Computed values

With PW91, we obtain for CuPt-ordered In₂PAs ((0001) in-plane biaxial strain of +3%) an atomic volume of 29.6 Å^3/atom. With rigid-ion Morse (force field), we obtain for tetragonal CaSrTi₂O₆ (P4/mmm) an atomic volume of 11.7 Å^3/atom.